Within DFT (LDA), a bilayer of BiTeBr (Br-Bi-Te from the bottom) on BiTeBr (Te-Bi-Br from the bottom) in AbC AbC stacking (sites lettered from the bottom, anions in capitals) (remark: not checked against measurements) is found to have an interlayer spacing d (between the facing atomic planes) of 2.756 Å, a rigid-layer shear mode frequency of 13.5 cm^-1 and a rigid-layer breathing mode frequency of 23.6 cm^-1.
Within DD-PBE0 on HSE06 geometries, the In_Hf–Nb_Hf pair in m-HfO2 (charge -1, spin 1/2, about C1 symmetry, nucleus: In with 7 O at 2.12 to 2.39 Å, part of the defect, 3.84 Å from the atom with the most spin) (remark: the isotropic part lacks core polarization) is found to have an A_iso(¹¹⁵In) of 94.7 MHz and a ¹¹⁵In dipolar hyperfine coupling T (A∥ = A_iso + 2T) of 1.89 MHz.
Within r2SCAN+rVV10, a free-standing (001) film of 6 cation layers cut from monoclinic (P21/c) ZrO2 (2×1 cell, bare, doped with 1 Ca for Zr and 1 O vacancy per 54 Å² cell, dopants in the second cation layer) (remark: not checked against measurements; includes a move of the O vacancy to the surface; the k-mesh can miss a band edge) is found to have an IE (dopant-side face) of 6.95 eV, a VBM depth below the far-side vacuum level of 8.11 eV, a χ (dopant-side surface) of 2.75 eV, an electron affinity (EA) at the face farther from the dopants of 3.91 eV and a theoretical bandgap (counting any surface states) of 4.20 eV.
An H atom (neighbours Zn at 1.78 Å (which has 3 O), Zn at 1.78 Å (3 O), Zn at 1.85 Å (3 O); nearest O at 2.89 and 2.92 Å) at an O vacancy holding one H (charge +1; as H on metal; the missing O was bonded to 4 Zn; nearest metals Zn at 1.6 Å, Zn at 2.0 Å, Zn at 2.1 Å, Zn at 2.9 Å and Zn at 3.5 Å) in amorphous Ga-Zn oxide (Ga:Zn = 1:5) was studied in DFT-r2SCAN (remark: such values missed their lab check, which had only other elements; a learned potential made the glass), where its quadrupolar coupling C_Q(²H) equals -0.040 MHz and its EFG asymmetry parameter η equals 0.44.
Within PBEsol on HSE06 geometries, the mean line of the regular O atoms inside the amorphous SiO2 on the channel's lower face in a stack of HfO2/SiO2 on Si0.5Ge0.5(001) strained to Si (remark: one small model of the interface; the alloy is an ordered stand-in) is found to have an atom-to-atom standard deviation σ of the O 1s chemical shift (initial state) of 0.33 eV.
Within harmonic transition-state theory on optB88-vdW//rev-vdW-DF2, the reaction CHOH* → HCO* + H* on Rh(100) (remark: the same calculation in rev-vdW-DF2 missed its lab check on barriers; further bonds break past the saddle) is found to have a log10 of the forward rate coefficient in s⁻¹ at 200 °C of 9.1, a log10 of the forward rate coefficient in s⁻¹ at 300 °C of 9.8, a log10 of the forward rate coefficient in s⁻¹ at 400 °C of 10.3 and a log10 k_b (s⁻¹ per site, unit coverages) at 300 °C of 3.3.
An O atom (bonded to 2 In and 2 Zn; 1.89 Å from the defect) at an O vacancy (charge +2; the missing O was bonded to 1 In, 1 Ga and 2 Zn; nearest metals Zn at 1.9 Å, Ga at 2.0 Å, Zn at 2.4 Å, In at 2.5 Å and Ga at 3.2 Å) in InGaZnO4 in the amorphous phase was studied in HSE06 on r2SCAN geometries (remark: such values missed their lab check; a learned potential made the glass), where its ¹⁷O quadrupole coupling C_Q (eQV_zz/h) equals -2.98 MHz.
An O atom (bonded to 2 In and 1 Ga; 2.90 Å from the defect) at interstitial H (charge +1; as a hydroxyl; nearest metals Ga at 2.3 Å, Ga at 2.4 Å, Ga at 2.7 Å, Ga at 2.8 Å and In at 2.9 Å) in amorphous In-Ga-O with In:Ga = 1:1 was studied in DFT-r2SCAN (remark: not checked against measurements; a learned potential made the glass; without the cell's charged background, about 0.2 eV higher per unit of positive charge; with the core hole its sign may differ), where its initial-state oxygen 1s core-electron binding energy minus its mean value in the film without defects equals -0.39 eV and its initial-state contribution to the O 1s binding energy shift, referenced to the same atom with no defect present equals 0.08 eV.
Within r2SCAN molecular dynamics, the recoil ejection of H from the surface of surface obtained by adding 3.4 HBr units per nm² to clean Si(100) with p(2×2) dimer buckling (single trajectory, H bonded to 1 surface Si atom and 0.62 Å lower than the highest atom, given 3.719 eV of kinetic energy along the outward normal, 1.18 nm² supercell, T = 0 K) is found to have a H height change z(2.13 fs) − z(0) of 0.53 Å, a H height change z(4.96 fs) − z(0) of 1.05 Å, a H height change z(9.25 fs) − z(0) of 1.56 Å and a H height change z(15.35 fs) − z(0) of 2.05 Å.
an intermediate of the gas-phase ligand exchange BBr3 + Al(N(CH3)2)3 → BBr2N(CH3)2 + Al(N(CH3)2)2Br (spin singlet, original and newly formed bonds coexisting) was studied in ωB97X-D3(BJ), where its entropy difference ΔS vs. free reactants (298 K, 1 bar) equals -193.2 J/(mol K) and its net charge of the first reactant fragment from Hirshfeld population analysis equals -0.12 e.
Within PBEsol on HSE06 geometries, Ta on Al's site in wurtzite AlN in P63mc (charge -1, spin 3/2, about Cs symmetry, nucleus: Al with 4 N at 1.86 to 1.95 Å, 2.93 Å from the atom with the most spin, mean of 2 alike) (remark: sensitive to the k-mesh; the isotropic part lacks core polarization) is found to have a ²⁷Al isotropic hyperfine coupling constant of 6.14 MHz and a ²⁷Al anisotropic hyperfine constant b (A∥ = a + 2b) of 2.36 MHz.
Vacancy-assisted Sb migration in TiSi2 in Cmcm (Si-site substitution plus Si vacancy, a < c < b cell convention) was studied in DFT-r2SCAN, where its net Bader charge of the Sb atom in the transition state equals -0.46 e, its transition-state antimony magnetic moment equals 0 μB, its relaxation volume ΔV_rel at the transition state equals 6.3 Å³, its d_min(Sb-Si) at the TS equals 2.64 Å and its d_min(Sb-Ti) at the TS equals 2.69 Å.
Within PBEsol on r2SCAN+rVV10 geometries, a t-HfO2 (101) slab in vacuum (P42/nmc, 6 cation layers) (indexed on a 3.6 × 3.6 × 5.2 Å cell, with 2 H2O taken up on each face, doped with 1 Al for Hf and 1 interstitial H per 45 Å² cell, dopants in the outermost cation layer at the face with the lower vacuum level before doping) (remark: not checked against measurements; the doped film is only metastable) is found to have a solution energy (corundum and H2O consumed, monoclinic HfO2 formed) of -0.371 eV per Al.
Within rev-vdW-DF2, interstitial P in the subsurface of Si-terminated tetragonal WSi2(112) (energetically most favourable site 2.15–4.3 Å into the slab, at 1.2 P atoms per square nanometre) (remark: this method missed its lab check on pure metals; metastable, as a structure with a displaced host atom lies over 1 eV lower) is found to have an energy of absorption per P atom from PH3 gas with release of 3/2 H2 gas (negative if exothermic) of 5.31 eV and an energy referenced to phosphorus adsorbed on the surface of 6.41 eV.
Within DFT-HSE06, the adsorbed Al atom on suspended monolayer GeSe with the puckered, black-phosphorus-like structure (remark: the same atoms are lower as another defect; not checked against measurements) is found to have a binding energy of the free neutral atom to the sheet (positive if bound) of 1.80 eV.
An O atom (bonded to C) of intact adsorbed CO on clean In0.5Ga0.5As(110) (0.69 nm⁻² coverage) was studied in r2SCAN on r2SCAN+rVV10 geometries (remark: the alloy is an ordered stand-in), where its ground-state partial charge on O from Bader analysis equals -1.11 e.